Simulation summary

formula; space group; theory; result; experiment
GdSiI; No. 164; r2SCAN+rVV10; "mass density 6.22 g/cc; energy above the lowest-energy combination of other phases -35 meV/atom; cohesive energy Ec 4.68 eV/atom; density of states at the Fermi energy 0.26 per eV per atom"; -
cesium chromium selenide Cs2CrSe2; No. 72; DFT-PBE; "mass density 4.26 g/cc; energy above the lowest-energy combination of other phases 65 meV/atom; cohesive energy Ec 2.98 eV/atom"; -
KBa4BiP2; Cmcm; r2SCAN+rVV10; "mass density 4.67 g/cc; cohesive energy Ec 3.47 eV/atom"; -
CaAlSi; P21/c; DFT (r2SCAN); "mass density 2.38 g/cc; energy above the lowest-energy combination of other phases 60 meV/atom; cohesive energy Ec 3.83 eV/atom; density of states at the Fermi energy 0.39 per eV per atom"; -
lithium iron fluoride Li3FeF6; No. 146; r2SCAN+U; "mass density 3.22 g/cc; energy above the lowest-energy combination of other phases -8 meV/atom"; -
strontium chromium rhodium oxide Sr2CrRhO6; No. 36; r2SCAN+U; "mass density 5.76 g/cc; density of states at the Fermi energy 0.533 per eV per atom"; -
AgCrO4; C2/c; r2SCAN+U; "mass density 3.81 g/cc; energy above the lowest-energy combination of other phases 66 meV/atom"; -
potassium nickel tin oxide KNiSn2O6; No. 12; DFT (r2SCAN); "mass density 4.51 g/cc; energy above the lowest-energy combination of other phases 58 meV/atom; cohesive energy Ec 4.54 eV/atom"; -
scandium copper silicide ScCuSi; No. 129; DFT-PBE; "mass density 4.69 g/cc; cohesive energy Ec 4.70 eV/atom; density of states at the Fermi energy 0.36 per eV per atom"; ScCuSi (TiNiSi type, Pnma): density 4.81 g/cm³ (X-ray density, X-ray diffraction)
ZrSe2S; No. 11; r2SCAN+rVV10; "mass density 5.13 g/cc; energy above the lowest-energy combination of other phases -22 meV/atom; cohesive energy Ec 4.95 eV/atom"; -
LuSeF; No. 139; DFT (r2SCAN); "mass density 6.37 g/cc; energy above the lowest-energy combination of other phases 45 meV/atom; cohesive energy Ec 5.65 eV/atom"; -
cesium copper oxide Cs3Cu2O5; No. 12; DFT (r2SCAN); "mass density 4.25 g/cc; cohesive energy Ec 3.47 eV/atom"; -
Ca(OH)Br; No. 186; r2SCAN+D3; "mass density 3.34 g/cc; energy above the lowest-energy combination of other phases -67 meV/atom"; -
potassium lead bismuth oxide KPb2BiO6; No. 12; r2SCAN+rVV10; "mass density 6.48 g/cc; energy above the lowest-energy combination of other phases 132 meV/atom; cohesive energy Ec 3.82 eV/atom"; -
Cs2KAgF6; Fm-3m; DFT-PBE; "mass density 4.21 g/cc; energy above the lowest-energy combination of other phases -18 meV/atom; cohesive energy Ec 3.33 eV/atom"; -
Na2Ni2TiO5; Pm; r2SCAN+U; "mass density 4.69 g/cc; energy above the lowest-energy combination of other phases 56 meV/atom"; -
CoPtI4; P42/mcm; r2SCAN+U+rVV10; mass density 5.23 g/cc; -
manganese beryllium phosphide MnBe2P2; No. 72; r2SCAN+rVV10; "mass density 2.94 g/cc; energy above the lowest-energy combination of other phases 77 meV/atom; cohesive energy Ec 4.00 eV/atom"; -
iron chromium titanium oxide FeCr2TiO6; No. 146; DFT (r2SCAN); "mass density 5.08 g/cc; energy above the lowest-energy combination of other phases 45 meV/atom; cohesive energy Ec 5.79 eV/atom"; -
Sr2Cd2P2Te; No. 166; r2SCAN+rVV10; "mass density 5.15 g/cc; energy above the lowest-energy combination of other phases 22 meV/atom; cohesive energy Ec 3.40 eV/atom"; -
TaWAl intermetallic; No. 156; DFT-PBE; "mass density 13.03 g/cc; energy above the lowest-energy combination of other phases 127 meV/atom; cohesive energy Ec 6.73 eV/atom; density of states at the Fermi energy 0.31 per eV per atom"; -
rubidium potassium chromium chloride RbKCrCl4; No. 4; r2SCAN+rVV10; "mass density 2.67 g/cc; cohesive energy Ec 3.47 eV/atom"; -
lutetium chloride LuCl3; No. 12; DFT (r2SCAN); "mass density 3.86 g/cc; energy above the lowest-energy combination of other phases -1145 meV/atom; cohesive energy Ec 4.62 eV/atom"; density 3.98 g/cm³ (given as specific gravity)
defect chalcopyrite CdGa2Te4; -; r2SCAN+rVV10; "mass density 5.66 g/cc; energy above the lowest-energy combination of other phases -20 meV/atom; cohesive energy Ec 2.93 eV/atom"; density 5.77 g/cm³ (defect chalcopyrite)
TlGaTe2; I4/mcm; r2SCAN+rVV10; "mass density 7.18 g/cc; energy above the lowest-energy combination of other phases -75 meV/atom; cohesive energy Ec 3.04 eV/atom"; -
RhTaO4; I41md; DFT (r2SCAN); "mass density 8.58 g/cc; cohesive energy Ec 6.28 eV/atom"; -
potassium gallium oxide KGaO2; No. 122; DFT (r2SCAN); "mass density 3.89 g/cc; energy above the lowest-energy combination of other phases -139 meV/atom; cohesive energy Ec 4.39 eV/atom"; KGaO2 (Pbca): density 3.78 g/cm³
NaLiBa2 intermetallic; No. 221; DFT (r2SCAN); "mass density 2.62 g/cc; energy above the lowest-energy combination of other phases 29 meV/atom; cohesive energy Ec 1.67 eV/atom; density of states at the Fermi energy 1.42 per eV per atom"; -
lithium manganese copper phosphide Li2Mn3CuP3; No. 129; DFT (r2SCAN); "mass density 3.94 g/cc; energy above the lowest-energy combination of other phases 10 meV/atom; cohesive energy Ec 3.62 eV/atom; density of states at the Fermi energy 0.02 per eV per atom"; -
Sc2Sb3Te3Br9; No. 157; r2SCAN+rVV10; "mass density 4.66 g/cc; energy above the lowest-energy combination of other phases 29 meV/atom; cohesive energy Ec 3.31 eV/atom"; -
Mg3Co4Ge4; Immm; DFT (r2SCAN); "mass density 6.01 g/cc; energy above the lowest-energy combination of other phases 98 meV/atom; density of states at the Fermi energy 0.48 per eV per atom"; -
beryllium manganese oxide Be2MnO3; No. 36; r2SCAN+U; mass density 3.92 g/cc; -